Q: What does r2SCAN+rVV10 give for Ag2BaTe2 in No. 2?
A: The elastic constant (C44) is 15.0 GPa, the elastic constant (C55) is 26.3 GPa, the elastic constant (C66) is 9.6 GPa, the elastic constant (C14) is -2.0 GPa, the elastic constant (C15) is 6.7 GPa and the elastic constant (C16) is 3.9 GPa.

Task: estimate the HSE06 result for AlGaCl4 in No. 52.
Answer: calculated least direct gap 5.41 eV and calculated band gap with spin-orbit coupling 5.24 eV

Q: What does r2SCAN give for Mg13Mn in C2/m?
A: The formation energy is 0.0 eV per atom.

Task: estimate the r2SCAN+U result for Co2ZnAgF8 in No. 65.
Answer: magnetic moment 0.0 μB per atom

Task: estimate the r2SCAN result for BaCa4Si3 in P4/mmm.
Answer: plasma frequency 1.53 eV, rms Fermi velocity 2.47 ×10⁵ m/s, resistivity times mean free path 54.9 ×10⁻¹⁶ Ω m², lowest plasma frequency 0.85 eV, highest plasma frequency 1.78 eV and resistivity times mean free path along best axis 41.1 ×10⁻¹⁶ Ω m²

Task: estimate the r2SCAN result for Ir2Ni4Sr3As6 in No. 71.
Answer: interband ε2 (0.5 eV) 44, interband ε2 (0.75 eV) 38, interband ε2 (1 eV) 24, interband ε2 (1.25 eV) 17, interband ε2 (1.5 eV) 14 and interband ε2 (2 eV) 11

Q: What does r2SCAN give for CuBaAsS3 in No. 55?
A: The electron effective mass is 0.69 electron masses.

Q: What does r2SCAN+U give for CoMn5P6O24 in No. 1?
A: The mean Bader basin volume (Co) is 7.5 Å³, the mean Bader basin volume (Mn) is 8.7 Å³, the mean Bader basin volume (P) is 2.8 Å³ and the mean Bader basin volume (O) is 14.9 Å³.

Task: estimate the r2SCAN result for Be2BaAs2 in No. 139.
Answer: volume 20 Å³ per atom

Task: estimate the r2SCAN+rVV10 result for Ca(AsF6)2 in P-4m2.
Answer: density 3.33 g/cm³

Q: What does r2SCAN give for Ti2Hf3Sc in No. 189?
A: The permittivity at 633 nm (ε1) is 3.5 and the permittivity at 633 nm (ε2) is 23.

Q: What does r2SCAN+rVV10 give for C32H36N2 in No. 2?
A: The electron density of states mass is 3.2 m_e, the effective density of conduction states at 300 K is 1.5e+20 per cm³, the distance to the next conduction band is 0.91 eV, the hole mass is 5.9 m_e, the hole density of states mass is 7.1 m_e and the effective density of valence states at 300 K is 4.7e+20 per cm³.

Task: estimate the r2SCAN result for Al4ScSr in No. 216.
Answer: nearest neighbours (Al–Al) 2.78 Å, nearest neighbours (Sc–Al) 3.28 Å and nearest neighbours (Sr–Al) 3.28 Å

Task: estimate the r2SCAN result for GaInSr2 in No. 11.
Answer: plasma frequency 0.76 eV, rms Fermi velocity 2.42 ×10⁵ m/s, resistivity times mean free path 225 ×10⁻¹⁶ Ω m², lowest plasma frequency 0.44 eV, highest plasma frequency 0.91 eV and resistivity times mean free path along best axis 174 ×10⁻¹⁶ Ω m²

Q: What does r2SCAN give for La3ZnGe in P-1?
A: The magnetisation is 0.081 T and the spin polarisation at Fermi level is 24 %.

Q: What does r2SCAN+rVV10 give for Ag6PdBr12 in R-3?
A: The nearest neighbours (Pd–Br) is 2.51 Å and the nearest neighbours (Ag–Br) is 2.61 Å.

Q: What does r2SCAN+U give for W2CrLiO8 in No. 15?
A: The electron density of states mass is 6.9 m_e, the effective density of conduction states at 300 K is 4.6e+20 per cm³, the distance to the next conduction band of its spin is 0.13 eV, the hole mass is 10 m_e, the hole density of states mass is 9.8 m_e and the effective density of valence states at 300 K is 7.7e+20 per cm³.

Q: What does r2SCAN give for InAg5Sr in No. 119?
A: The unscreened plasma energy of free electrons is 4.84 eV, the least unscreened plasma energy over polarisations is 4.58 eV, the plasmonic quality −ε1/ε2 at 633 nm is 1.7, the sunlight absorbed by an opaque piece is 25 %, the daylight through a 10 nm film is 39 % and the width of hyperbolic range is 0.00 eV.

Q: What does r2SCAN + spin-orbit coupling give for Rb3OBr in No. 62?
A: The r2SCAN gap with the coupling is 1.67 eV.

Task: estimate the r2SCAN+rVV10 result for Sn6P2TeSe3 in C2/m.
Answer: interband ε2 (0.5 eV) 20, interband ε2 (0.75 eV) 4.4, interband ε2 (1 eV) 1.8, interband ε2 (1.25 eV) 6.5, interband ε2 (1.5 eV) 26 and interband ε2 (2 eV) 57

Task: estimate the r2SCAN result for hexagonal MgB2.
Answer: colour CIELAB (L*) 78, colour CIELAB (a*) 6, colour CIELAB (b*) 19 and colour CIELAB (C*) 20

Q: What does r2SCAN give for LaBa7 in No. 225?
A: The field gradient Vzz (La) is 0.00 ×10²¹ V/m².

Q: What does r2SCAN give for Rh2Y2Si3 in No. 63?
A: The calculated band gap is 0.0 eV.

Q: What does r2SCAN+rVV10 give for OsBaO4I in No. 12?
A: The electron density of states mass is 10 m_e, the effective density of conduction states at 300 K is 8.4e+20 per cm³, the distance to the next conduction band of its spin is 0.25 eV, the hole mass is 5.1 m_e, the hole density of states mass is 7.0 m_e and the effective density of valence states at 300 K is 4.7e+20 per cm³.

Q: What does r2SCAN give for Al2VTa in No. 139?
A: The states at the Fermi level is 0.46 per eV per atom.

Task: estimate the r2SCAN result for SnZnNi2 in No. 225.
Answer: volume 13 Å³ per atom

Q: What does r2SCAN+U give for MnGaMoO6 in P42nm?
A: The magnetic moment is 0.4 μB per atom.

Q: What does r2SCAN give for Cu3Sr2Ge5 in No. 72?
A: The plasma frequency is 3.79 eV, the rms Fermi velocity is 6.05 ×10⁵ m/s, the resistivity times mean free path is 22.9 ×10⁻¹⁶ Ω m², the lowest plasma frequency is 3.12 eV, the highest plasma frequency is 4.61 eV and the resistivity times mean free path along best axis is 15.8 ×10⁻¹⁶ Ω m².

Task: estimate the r2SCAN result for Pd8Se in I4/mmm.
Answer: bulk modulus 171 GPa

Task: estimate the r2SCAN result for AgCuSr2 in No. 38.
Answer: shear modulus 15.2 GPa, Young's modulus 39.0 GPa, Poisson ratio 0.28, density 4.80 g/cm³, hydrostatic bulk modulus 29.5 GPa and universal anisotropy index 0.36

Q: What does r2SCAN give for Rh7Ni in No. 225?
A: The bulk modulus is 267 GPa.

Task: estimate the r2SCAN+rVV10 result for PuIn2NaBr6 in No. 146.
Answer: formation energy -1.4 eV per atom